Calculated properties

Crystal & System & Theory & Remark & ΔE$_{seg}$(Ge) relative to the middle of the film, < 0 if favorable [eV per Ge] \\
\hline
free-standing SnO$_{2}$ in the rutile structure (P42/mnm, (110) slab, thickness = 6 cation layers) & p(2×1), clean surfaces, 1 Ge on Sn sites per 43 Å², dopants one cation layer below the surface & LDA on r2SCAN+rVV10 geometries & the same calculation in r2SCAN+rVV10 missed its lab check & -0.030 \\